Calculated properties

According to r2SCAN+rVV10, one Sc atom on free-standing monolayer 1H-WS2 with O in place of one S of the upper face (where it lands from above) (remark: this method missed its lab check) has a height above the sheet's mid-plane of 2.38 Å.
At the rev-vdW-DF2 level, the band of the bend of OH bonded to two Hf and Mo (the lower in wavenumber of 2 such; 2 modes per cell) at the reacting site after the step N-H* + MoO2Cl2 → N-MoO2Cl* + HCl on aminated m-HfO<sub>2</sub>(001) carrying 3.8 μ2-NH<sub>2</sub> and 3.8 μ2-OH per nm² (simulation cell of 1.1 nm²) (remark: such values missed their lab check in r2SCAN+rVV10; the product may have lower forms; less sure, as it couples to atoms that were held) shows a harmonic wavenumber (intensity-weighted mean) of 581 cm-1.
At the DFT-HSE06 level, Ru on Ti's site in rutile TiO2 (P42/mnm) (charge +2, spin 1, about C2 symmetry, nucleus: O with 1 Ru at 1.93 Å and 2 Ti at 1.98 to 2.03 Å, 1.93 Å from the atom with the most spin, mean of 2 alike) shows a principal ¹⁷O hyperfine value (smallest in size) of -4.76 MHz, a principal ¹⁷O hyperfine value (middle in size) of 7.79 MHz, a principal ¹⁷O hyperfine value (largest in size) of -20.3 MHz and a core-polarization part of the isotropic ¹⁷O hyperfine coupling of 10.1 MHz.
According to PBEsol ΔSCF on r2SCAN+rVV10 geometries, a Cl atom (bonded to Zr; one of 4 alike) of intact adsorbed ZrCl4 on AlN(10-10) slab with each top Al terminated by a single OH and each top N by a single H (surface coverage 1.08 nm⁻²) (remark: its lab check passed, but had no case like this; the surface is metastable, as it has a lower form) has a core-level Cl 2p3/2 binding energy (from the vacuum level of the adsorbate-free surface, calibrated to one measured line) of 203.19 eV.
According to ωB97X-D3(BJ), gaseous Ta(NH2)3Br2 has a dipole moment of 1.35 D.
According to PW6B95-D3(BJ)//ωB97X-D3(BJ), the gas-phase abstraction Al(CH3CH(CH3)O)(CH3)2 + Cl → Al(CH3CH(CH3)O)(CH2)(CH3) + HCl (remark: the same calculation in ωB97M-V missed its lab check on activation energies; the saddle lies below the separated products) has an activation enthalpy at 298 K (from separated reactants, doublet path) of -37.4 kJ/mol.
According to DFT-r2SCAN, an isolated 2.94 nm thick (110) slab of moly disilicide (I4/mmm, No. 139) (13 layers of atoms, upper face decorated with ordered nitrogen adatoms (5.6 nm⁻²), J ∥ [1-1-1], T = 300 K) (remark: not checked against measurements) has a ballistic conductance per width of 6.71 G₀/nm, a ballistic conductance per cross-sectional area of 0.177 ×10¹⁵ S/m², a ratio to the bulk's ballistic conductance per area of 1.31, a ratio to the bulk's conductivity (at the same constant relaxation time) of 0.875 and a ratio to the clean film's ballistic conductance (along the same crystal direction) of 0.831.
At the optB88-vdW//rev-vdW-DF2 level, CHCHCHCHCCH* → CHCHCCHCCH* + H* on Ir(100) (remark: the same calculation in rev-vdW-DF2 missed its lab check) shows an activation barrier from the adsorbed reactant of 0.78 eV.
According to r2SCAN+rVV10, the band of the symmetric Si-C stretch of CH3 bonded to Si (one mode per cell) at the reacting site after the step N-H* + SiMe3(NMe2) → N-SiMe3* + HNMe2 on Si(100)-(2×1):H,NH<sub>2</sub> (one of each per dimer, NH<sub>2</sub> at the same end of every dimer in a row) (simulation cell of 1.2 nm²) (remark: the product may have lower forms) has a harmonic wavenumber of 590 cm-1 and a harmonic wavenumber with D in place of H of 525 cm-1.
At the ωB97M-V//ωB97X-D3(BJ) level, the post-reaction adduct of the gas-phase exchange reaction NbBr<sub>5</sub> + Al(N(CH<sub>3</sub>)<sub>2</sub>)3 → Nb(N(CH<sub>3</sub>)<sub>2</sub>)Br<sub>4</sub> + Al(N(CH<sub>3</sub>)<sub>2</sub>)2Br (multiplicity: singlet) (remark: not checked against measurements) shows an enthalpy at 298 K relative to the separated reactants of -155.2 kJ/mol.
According to r2SCAN on HSE06 geometries, the In<sub>Sn</sub>-In<sub>Sn</sub> complex in rutile tin(IV) oxide (charge -1, spin 1/2, about Cs symmetry, nucleus: Sn with 6 O at 2.05 to 2.08 Å, 4.76 Å from the atom with the most spin, mean of 2 alike) has a net spin on the atom (in its Voronoi cell) of 0.000 electrons.
According to r2SCAN+rVV10, a C atom (bonded to H and 2 C, and to Ta of the surface; C-C 1.47 to 1.57 Å, C-surface Ta 2.28 Å) of intact adsorbed MgCp2 on clean, distorted cubic TaN(100) surface (surface coverage 0.65 nm⁻²) (remark: the thin slab distorts; the surface is metastable, as it has a lower form; partly dissociated, with a bond stretched by over 18%) has a bond length C-H of 1.10 Å and a height above the adsorbate-free surface's top heavy atom of 1.5 Å.
At the DFT-r2SCAN level, an O atom (neighbours Ga at 1.83 Å (which has 4 O), Ga at 1.87 Å (4 O), Zn at 1.93 Å (3 O); 2.88 Å from the defect) at an O vacancy holding two H (charge 0; as two H on metals; the missing O was bonded to 2 Ga and 1 Zn; nearest metals Ga at 1.8 Å, Ga at 2.1 Å, Zn at 2.1 Å, Ga at 3.5 Å and Zn at 3.7 Å) in amorphous oxide of Ga and Zn in the atomic ratio 1:1 (remark: not checked against measurements; a learned potential made the glass; with the core hole its sign may differ) shows an initial-state O 1s binding-energy shift (relative to its element's mean in the defect-free film) of 0.27 eV and an initial-state O 1s binding-energy shift (relative to the same atom without the defect) of 0.35 eV.
At the DFT-r2SCAN level, the interstitial-interstitial H–O complex in columbium (Im-3m, No. 229) (supercell of 108 sites, d(H–O) = 2.16 Å, 3 host neighbors in common, CN(H–Nb) = 4, CN(O–Nb) = 6) (remark: not checked against measurements) shows a binding energy (positive if they attract) of -0.416 eV.
According to r2SCAN+rVV10, a shorted capacitor of wurtzite Al0.67Sc0.33N (0001) between Mo(110) electrodes (8 cation planes thick, ordered alloy with zigzag chains of the rarer cation, at -2% biaxial strain, bcc Mo strained to fit the film, abrupt single-domain model, at the interface that the polarization points toward) (remark: not checked against measurements; the electrode is strained by up to 6.3%) has a distance from the film's outermost cations to the electrode's first plane of 2.62 Å, a buckling of the electrode's first plane of 0.50 Å, a Bader charge of the nearer half of the electrode of -3.68 e/nm², a mean Bader charge of the film's outermost N of -2.22 e and a greatest height of the film's N beyond its outermost cations of -0.25 Å.
At the r2SCAN+rVV10 level, the reaction O-H* + SnMe4 → O-SnMe3* + CH4 (first ligand exchange) on hydroxylated α-phase Al<sub>2</sub>O<sub>3</sub>(0001) at 15.3 bridging OH per nm² (simulation cell of area 1.37 nm²) (remark: not checked against measurements) shows an adsorption energy before reaction (negative if bound) of -0.52 eV, a reaction energy (from the separated reactants to the separated products) of -0.97 eV, a reaction energy (from the separated reactants to the separated products, at the best site found) of -1.03 eV, a reaction energy (from the separated reactants to the adsorbed products, before desorption) of -1.17 eV and a desorption energy of the gaseous product of 0.20 eV.
At the rev-vdW-DF2 level, the decomposition of CH<sub>4</sub>* to CH<sub>3</sub>* and H* on the Sc/Si-terminated (010) surface of ScSi indexed with c < a < b shows a C-H distance in the transition state (breaking bond) of 1.70 Å, a magnitude of the transition state's imaginary frequency (rigid slab) of 1026 cm-1, a net Bader charge on the adsorbate in the transition state of -0.67 e and a zero-point correction to the forward barrier of -0.21 eV.
At the B2GP-PLYP-D3(BJ)//ωB97X-D3(BJ) level, gaseous Ni(Me-amd)2 (name: bis(N,N'-dimethylacetamidinato)nickel) (remark: not checked against measurements; this method's vertical and adiabatic electronic energies are in an impossible order, so at least one is poor) shows a vertical ionization energy of 6.41 eV.
At the rev-vdW-DF2 level, the reaction Ru(CH2CHCH2)2(cod)* → Ru(cyclo[CCH2CH2CHCHCH2CH2CH])(CH2CHCH2)2* + H* on Ru(0001) precovered with 7.5 CO per nm² (1.59 nm² cell, cod: 1,5-cyclooctadiene) (remark: the barrier may be too high, as the path starts above the reactants' lowest state) shows a C-H distance in the transition state (breaking bond) of 1.69 Å, a magnitude of the transition state's imaginary frequency (rigid slab) of 995 cm-1, a net Bader charge on the adsorbate in the transition state of 0.14 e and a zero-point correction to the forward barrier of -0.23 eV.
According to LAK on r2SCAN geometries, an O atom (neighbours Ga at 1.88 Å (which has 4 O), Ga at 1.96 Å (3 O), Zn at 2.02 Å (4 O), Zn at 2.20 Å (4 O); 3.05 Å from the defect) at an O vacancy holding one H (charge 0; as H on metal; the missing O was bonded to 2 Ga and 1 Zn; nearest metals Zn at 1.6 Å, Ga at 1.9 Å, Ga at 2.7 Å, Zn at 2.8 Å and Zn at 3.6 Å) in reduced-density amorphous InGaZnO<sub>4</sub> (ρ = 5.24 g cm⁻³) (remark: a learned potential made the glass; this form is never the stable one in HSE06) has a net s spin on the atom (in its PAW sphere) of 0.007 electrons and a net p spin on the atom (in its PAW sphere) of 0.051 electrons.
At the r2SCAN+rVV10 level, the band of the bend of OH bonded to Ge (the higher in wavenumber of 2 such; one mode per cell) at the reacting site after the step O-H* + Hf(NEtMe)4 → O-Hf(NEtMe)3* + HNEtMe on Ge(100)-(2×1):H,OH (one of each per dimer, OH at the same end of every dimer in a row) (simulation cell of 1.3 nm²) (remark: the product may have lower forms) shows a share of the named motion in the band of 53 %.
According to DFT-r2SCAN, a Zn atom (bonded to 4 O; 2.39 Å from the defect) at interstitial H (charge +1; as a hydroxyl; nearest metals Zn at 2.4 Å, Zn at 2.4 Å, Zn at 2.6 Å, Ga at 2.8 Å and Zn at 2.8 Å) in amorphous In-Ga-Zn-O (In:Ga:Zn = 1:3:6) (remark: such values missed their lab check; a learned potential made the glass; includes a lasting rearrangement of the glass) has a quadrupole coupling C_Q of ⁶⁷Zn of -28.1 MHz and a field-gradient asymmetry η of 0.50.
According to HISS, the near-interface indium dangling bond (backed by two phosphorus atoms and one oxygen atom) in a stack of Al<sub>2</sub>O<sub>3</sub> on indium-terminated InP(001) (0.5 Å into the InP from interface 1, the upper cation-terminated (001) face of InP against Al2O3, total charge 0, reaction: In-H → bare In + H on a nearby anion) (remark: one path at one site in one model; not checked against measurements) has a forward barrier of 1.13 eV, a reverse barrier of 0.60 eV and a reaction energy (final less initial state) of 0.53 eV.
According to DD-r2SCAN, the Li<sub>Ga</sub>-Mg<sub>Ga</sub> complex in wurtzite gallium mononitride (most stable geometry for each charge state) (remark: the pair may not be bound; not checked against measurements) has a relaxation volume (charge -3, Fermi level at the valence band top) of 6.0 Å³, a relaxation volume (charge -3, Fermi level at the conduction band bottom) of -12.1 Å³, a slope of the formation energy with tensile biaxial strain in the (001) plane (charge -3, Fermi level at the valence band top) of -72 meV/%, a slope of the formation energy with tensile strain under uniaxial stress along [100] (charge -3, Fermi level at the valence band top, minimum over orientations) of -26 meV/% and a slope of the formation energy with tensile strain under uniaxial stress along [100] (charge -3, Fermi level at the valence band top, maximum over orientations) of -21 meV/%.
According to DFT-r2SCAN, Au on Al's site in Ga7AlAs8 (F-43m) (an ordered alloy) (remark: the spin is unsure; this charge state isn't settled) has a local moment on the Au atom (charge 0, in its PAW sphere) of 0.26 μB.
According to optB88-vdW//rev-vdW-DF2, splitting of chemisorbed CH<sub>3</sub>N(CH<sub>3</sub>)CH<sub>2</sub>CH<sub>2</sub>N into adsorbed CH<sub>3</sub>N(CH<sub>2</sub>)CH<sub>2</sub>CH<sub>2</sub>N and a hydrogen adatom on Al-terminated Ni<sub>2</sub>Al<sub>3</sub>(10-11) (remark: not checked against measurements) has a reaction energy (each species adsorbed separately) of -0.62 eV.
According to DFT-r2SCAN, an O atom (bonded to 4 Zn at 1.95 to 2.05 Å) in amorphous oxide of In and Zn in the atomic ratio 1:5 (melt-quench model no. 4, without defects) (remark: such values missed their lab check; a learned potential made the glass) has a quadrupole coupling C_Q of ¹⁷O of 3.22 MHz and a field-gradient asymmetry η of 0.74.
At the ωB97X-V level, the post-reactive complex in the gas-phase reaction of Mo(CH<sub>3</sub>O)<sub>2</sub>F<sub>4</sub> with CH<sub>3</sub>OH to give Mo(CH<sub>3</sub>O)<sub>3</sub>F<sub>3</sub> and HF (multiplicity: singlet) shows a Mo-F distance (bond that the reaction breaks) of 3.80 Å, a Mo-F Mayer bond order (bond that the reaction breaks) of 0.02, a H-O distance (bond that the reaction breaks) of 3.01 Å, a H-O Mayer bond order (bond that the reaction breaks) of 0.00, a Mo-O distance (bond that the reaction forms) of 1.81 Å and a Mo-O Mayer bond order (bond that the reaction forms) of 1.13.
According to binary-encounter-Bethe (BEB) theory on Hartree-Fock orbitals with an ωB97M-V threshold, gaseous SiCl2(OEt) (name: dichloro(ethoxo)silicon) (remark: this method missed its lab check) has a peak total electron-impact ionization cross section of 15.1 Å².
At the transition-state theory on rev-vdW-DF2//r2SCAN+rVV10 level, the reaction Et* + H* → C2H6 (ligand's removal by adsorbed hydrogen; following C2H6 → Et* + H*) on bare Ta(110) facet (surface supercell of 1.23 nm²) (remark: not checked against measurements) shows a log10 of the rate constant of crossing the barrier in s⁻¹ (100 °C) of -9.8, a log10 of the rate constant of crossing the barrier in s⁻¹ (200 °C) of -4.8, a log10 of the rate constant of crossing the barrier in s⁻¹ (300 °C) of -1.6 and a log10 of the rate constant of crossing the barrier in s⁻¹ (400 °C) of 0.7.
At the HSE06-D3(BJ)//r2SCAN+rVV10 level, the reaction CaI* + F* + HI(g) → CaI2* + HF(g) at a top Ca atom (originally bonded to 7 F) on CaF<sub>2</sub> (111) (cell area 1.52 nm²) (remark: not checked against measurements; a state may be metastable) shows a reaction energy of the ligand's uptake of -0.27 eV.
At the LC-ωPBE-D3(BJ)/SMD//B3LYP-D4 level, the Si(NHSiH<sub>3</sub>)(NH<sub>2</sub>)<sub>2</sub>-NH<sub>2</sub> + NH<sub>4</sub>⁺/HF<sub>2</sub>⁻ reaction in water (Si–N cleavage, silicon nitride cluster model) (3 additional explicit water molecules, 1 M preassociated etchant, associative pathway) (remark: this method missed its lab check; the change with temperature is unreliable; ωB97M-V's Si-N barriers are far below those from measured etch rates) shows a log10 of the Eyring rate per bond in s⁻¹ (80 °C, 1 mol/L of preassociated etchant) of 8.3.